Q: What does r²SCAN give for the (104) facet of strontium zinc antimonide (SrZn2Sb2) in I4/mmm, tetragonal?
A: The specific surface energy is 0.37 J/m^2.

Q: What does r²SCAN give for the (010) facet of MgAg2Au3 intermetallic in Cmmm, orthorhombic?
A: The specific surface energy is 0.99 J/m^2.

Task: estimate the r²SCAN result for the (10-10) facet of YIr3 intermetallic in R-3m, rhombohedral.
Answer: specific surface energy 2.15 J/m^2

Task: estimate the r²SCAN result for the (041) facet of La2Pd4Cu3 intermetallic in Cmce, orthorhombic.
Answer: specific surface energy 1.16 J/m^2

Task: estimate the r²SCAN result for the (111) surface of Cu2CdSiTeS3 in Cm.
Answer: specific surface energy 0.41 J/m^2

Q: What does r²SCAN give for the (100) facet of strontium zirconium oxide (SrZr2O5) in Pnma, orthorhombic?
A: The specific surface energy is 0.90 J/m^2.

Task: estimate the r²SCAN result for the (01-18) facet of titanium tungsten carbide (Ti3WC4) in R-3m, rhombohedral.
Answer: specific surface energy 1.60 J/m^2

Task: estimate the GGA-PBEsol result for the (112) facet of BaAg3Al5 intermetallic in Cmcm, orthorhombic.
Answer: specific surface energy 1.02 J/m^2

Task: estimate the r²SCAN result for Ta4CN (111) in C2/m, monoclinic.
Answer: specific surface energy 2.30 J/m^2

Task: estimate the r²SCAN result for kagome-staircase V2Ni3O8 (110).
Answer: specific surface energy 1.07 J/m^2

Q: What does r²SCAN give for the (103) surface of MgAg5Zn4 in P4/mmm?
A: The specific surface energy is 1.06 J/m^2.

Q: What does r²SCAN give for β-ZnPrPO (0001)?
A: The specific surface energy is 0.53 J/m^2.

Task: estimate the r²SCAN result for Al5As3Se3 (010) in Cm, monoclinic.
Answer: specific surface energy 0.64 J/m^2

Task: estimate the r²SCAN result for KYSe2O6 (001) in Pnma, orthorhombic.
Answer: specific surface energy 0.40 J/m^2

Q: What does r²SCAN give for the (101) facet of dysprosium scandium sulfide (Dy3Sc2S7) in C2/m, monoclinic?
A: The specific surface energy is 0.69 J/m^2.

Q: What does r²SCAN+rVV10 give for the (110) facet of lanthanum indium telluride (La3InTe6) in Cmc2_1, orthorhombic?
A: The specific surface energy is 0.50 J/m^2.